First-principles data

| Crystal | Space group | Method | Remark | Energy of mixing from SrMgSi4 and SrMgAl4 in the P6/mmm structure [meV/atom] |
|---|---|---|---|---|
| strontium magnesium aluminum silicide SrMgAl2Si2 | No. 164 | MS2 | doubtful: it includes the strain energy of another functional's geometry | -118.3 |